DFT-r2SCAN predicts that Na2IrTeO6 in R3 has a me* (DOS) of 10 mₑ, an effective density of states in the conduction band at 300 K of 8.5e+20 cm⁻³, a spacing of the two lowest conduction bands in the spin channel of the CBM of 0.01 eV, an absolute energy difference between the majority- and minority-spin conduction band edges of 1.61 eV, a mh* of 8.6 mₑ and a density of states effective mass of holes of 9.9 mₑ.